Task: estimate the r²SCAN result for the (0001) surface of Li2Fe3Ni18B6 [R-3m] (remark: on the FeNi6 side of (0001), O next to Fe and Ni, H to Ni).
Answer: r2SCAN final-state (FS) energy of H$_2$O split into neighbouring adsorbates -1.81 eV

Task: estimate the r²SCAN result for the (10-10) surface of Nb3GeC2 [P63/mmc] (remark: on (10−10), O next to Nb, H to C).
Answer: r2SCAN final-state (FS) energy of H$_2$O split into neighbouring adsorbates -0.58 eV